{"formula": "MgB2SeS3", "sg": "Cm", "xc": "DFT-PBEsol", "conduction-band effective mass [m0]": 0.58}